DFT results

[TPSS] rhombohedral CdSnSTe (space group R3m, no. 160): V/N = 31.4 Å³ per atom